DFT results

SrZn3In9 (space group C2/m) | r²SCAN | mean atoms-in-molecules (AIM) basin volume for Sr 22.2 Å³ | mean atoms-in-molecules (AIM) basin volume for Zn 18.9 Å³ | mean atoms-in-molecules (AIM) basin volume for In 26.6 Å³
Sr2ZnBiAs (space group P2_1/m) | r2SCAN+rVV10 | V/N 31.5 A^3/atom
K2MgNp2Se6 (space group C2/m) | HSE06 | computed minimum direct energy gap 2.60 eV
MgHf2Ag (space group P4mm) | r²SCAN | unscreened intraband plasma energy 3.89 eV | lowest of the three principal unscreened plasma energies 3.66 eV | lowest plasmon frequency 13.22 eV | negative of the ratio of the real to the imaginary part of the permittivity at 633 nm 0.08 | solar energy absorption of an opaque layer 41 % | VLT (10 nm film) 19 %